{"formula": "monoclinic ordered TiS1.75Te0.25", "sg": "#6", "case": "-2% biaxial strain in the (001) plane", "xc": "PBE+D3(BJ)", "density of states within about 0.4 eV of the Fermi level [states/eV per atom]": 0.430, "energy relative to the unstrained cell [meV/atom]": 8.645, "mean in-plane stress, positive in tension [GPa]": -3.469}
{"formula": "monoclinic B2Fe2NiPd", "sg": "#8", "xc": "PBEsol", "density of states within about 0.4 eV of the Fermi level [states/eV per atom]": 0.741, "spin polarisation near the Fermi level [%]": -35.05, "largest spin moment on one atom [μB]": 2.285}
{"formula": "δ3-molybdenum mononitride", "case": "-2% biaxial strain in the (0001) plane", "xc": "PBE", "density of states within about 0.4 eV of the Fermi level [states/eV per atom]": 0.428}
{"formula": "trigonal Ge2SiTa", "sg": "#156", "xc": "PBE", "density of states within about 0.4 eV of the Fermi level [states/eV per atom]": 0.646}
{"formula": "CsRbOs4O12", "sg": "I-4m2", "xc": "PBEsol", "density of states within about 0.4 eV of the Fermi level [states/eV per atom]": 0.546}
{"formula": "trigonal ordered W0.5Mo0.5B2", "sg": "#164", "case": "+2.4% biaxial strain in the (0001) plane", "xc": "PBEsol", "density of states within about 0.4 eV of the Fermi level [states/eV per atom]": 0.281, "energy relative to the unstrained cell [meV/atom]": 20.64, "mean in-plane stress, positive in tension [GPa]": 14.53}
{"formula": "PbMo5Ge6", "sg": "P3m1", "xc": "r2SCAN", "density of states within about 0.4 eV of the Fermi level [states/eV per atom]": 0.547}
{"formula": "tetragonal Fe2Ni9Pt", "sg": "#123", "xc": "TPSS", "density of states within about 0.4 eV of the Fermi level [states/eV per atom]": 0.961, "spin polarisation near the Fermi level [%]": -53.98, "largest spin moment on one atom [μB]": 2.987}